Ni₂FeTe₃ (No. 11) / r2SCAN+rVV10 / principal component of the electric field gradient at the iron site: -2.98 ×10²¹ V/m² / quadrupole asymmetry parameter for iron: 0.30
ThPo₂Cl₂ (No. 12) / r2SCAN+rVV10 / R at λ = 450 nm: 28 % / R at λ = 550 nm: 31 % / R at λ = 633 nm: 39 % / R at λ = 650 nm: 40 %
UHCl₆ (No. 2) / r2SCAN+rVV10 / minimum H–Cl interatomic distance: 1.56 Å / minimum U–Cl interatomic distance: 2.47 Å
CaIrCu (No. 74) / r2SCAN meta-GGA / ε″ (interband, 3 eV): 11 / ε″ (interband, 5 eV): 5.7